With rSCAN, we obtain for 2H-SiC (P63mc) (+0.75% biaxial strain in the (0001) plane) an elastic strain energy of 2.236 meV atom⁻¹ and a mean in-plane stress σ$_{∥}$ (positive = tensile) of 4.608 GPa.
With HSE06, we obtain for a 2D form of titanium disulfide (TiS$_{2}$) an ionization potential of 6.19 eV.
With PBE+U, we obtain for Li$_{2}$Fe$_{2}$B$_{2}$O$_{7}$ (P-31c) a net magnetization of 0.00 μ_B/atom.
Calculations on DyLaRu$_{6}$C$_{4}$ (P6/mmm) (+3.6% biaxial strain in (11-20), no Poisson relaxation) with PBE yield an avg. NN distance r$_{NN}$ of 2.330 angstrom, a minimum distance from C to its nearest neighbors of 2.178 angstrom and a longest C–neighbour distance in the first coordination sphere of 2.281 angstrom.